Simulation summary

compound; symmetry; case; functional; remark; defect formation energy [eV]
ordered Mg0.5Cd0.5S; P3m1; neutral V_{Mg} (site 2 of 3), 48-atom supercell, elemental reference states; LDA; doubtful: it includes the strain energy of another functional's geometry; 6.1
Ba2RuH6; Fm-3m; neutral Ba vacancy, 36-atom cell, from the pure elements; LAK; doubtful: it includes the strain energy of another functional's geometry; 5.7
Fr2Ni3S4; Fmmm; neutral Fr interstitial, 36-atom cell, from the pure elements; BEEF-vdW; doubtful: it includes the strain energy of another functional's geometry; 2.0
In5AlAs6; P31m; neutral In vacancy (site 1 of 2), 36-atom cell, from the pure elements; PET-OMat-S (machine-learned potential); -; 3.1
SiC; Amm2; neutral V_{C} (next to 4 Si), 48-atom host supercell, C-rich regime; r2SCAN+rVV10; -; 2.1
Hf3Ta3NbC7; P1; neutral Nb-on-Hf antisite (site 1 of 3), 28-atom cell, from the pure elements; LDA; doubtful: it includes the strain energy of another functional's geometry; 1.2
YbPtSb; F-43m; neutral Sb_{Pt}, 24-atom supercell, elemental reference states; r2SCAN; doubtful; 2.2
ZrTaIr6; P4/mmm; neutral Ir_{Zr}, 32-atom supercell, elemental reference states; MACE-MPA-0 (machine-learned potential); -; 3.6
MgLaSn; P4/nmm; neutral C_{i}, 24-atom supercell, elemental reference states; r2SCAN+rVV10; doubtful: it includes the strain energy of another functional's geometry; 1.1
Y2Sc4InN7; C2/m; neutral V_{Y}, 42-atom supercell, elemental reference states; PBEsol; -; 8.9
Au14CuGe; Amm2; neutral Au vacancy (site 4 of 7), 32-atom cell, from the pure elements; r2SCAN; -; 0.2
GaAl5As6; P2; neutral As_{i}, 24-atom supercell, elemental reference states; N12; doubtful: it includes the strain energy of another functional's geometry; 3.1